r²SCAN + spin-orbit coupling gives electrons in magnesium aluminum selenide (MgAl$_2$Se$_4$) [R-3m] a S at carrier concentration 1e+18 cm⁻³ and T = 900 K of -572 uV/K, a S at carrier concentration 1e+19 cm⁻³ and T = 900 K of -385 uV/K, a S at carrier concentration 1e+20 cm⁻³ and T = 900 K of -248 uV/K and a S at carrier concentration 1e+21 cm⁻³ and T = 900 K of -132 uV/K. r²SCAN + spin-orbit coupling predicts that electrons in ordered Mg$_{0.75}$Cd$_{0.25}$O [Pmn2$_1$] has a S at carrier concentration 1e+18 cm⁻³ and T = 900 K of -499 uV/K, a S at carrier concentration 1e+19 cm⁻³ and T = 900 K of -304 uV/K and a S at carrier concentration 1e+20 cm⁻³ and T = 900 K of -130 uV/K. HSE06 + spin-orbit coupling predicts that electrons in ordered Mg$_{0.2}$Cd$_{0.8}$Se [R3m] has a S at carrier concentration 1e+18 cm⁻³ and T = 900 K of -383 uV/K, a S at carrier concentration 1e+19 cm⁻³ and T = 900 K of -196 uV/K and a S at carrier concentration 1e+20 cm⁻³ and T = 900 K of -61 uV/K. r²SCAN + spin-orbit coupling gives electrons in As2 Ba2 O8 Pd1 [C2/m] a S at carrier concentration 1e+18 cm⁻³ and T = 900 K of -763 uV/K, a S at carrier concentration 1e+19 cm⁻³ and T = 900 K of -564 uV/K, a S at carrier concentration 1e+20 cm⁻³ and T = 900 K of -365 uV/K and a S at carrier concentration 1e+21 cm⁻³ and T = 900 K of -159 uV/K.